ordered CaBr0.5Cl3.5 (P1) was studied in rVV10 (remark: doubtful: it includes the strain energy of another functional's geometry), where its mixing enthalpy with respect to P-1 CaCl4 and P-1 CaBr4 equals 13.30 meV/atom.